Computed values

DFT-HSE06 gives a neutral B vacancy in Na3BS3 in C2/c (28-atom cell) (remark: doubtful: the run may have ended in a false, metastable or unconverged electronic or spin state) a theoretical width of the largest electronic gap close to E<sub>F</sub> of 1.624 eV, a net spin magnetisation per cell of 0.000 Bohr magnetons and a largest atomic spin magnetic moment of 0.000 Bohr magnetons.

DFT-r2SCAN predicts that ZnTa2N4 in Fd-3m has a harmonic mean of the directional hole effective masses of 0.328 m₀.